First-principles data

Within r2SCAN meta-GGA, As4In2MgSn (I-42m, No. 121) (+1% biaxial strain in the (001) plane) (remark: without LO-TO splitting) is found to have a maximum zone-center phonon frequency (no LO-TO splitting) of 283 cm-1.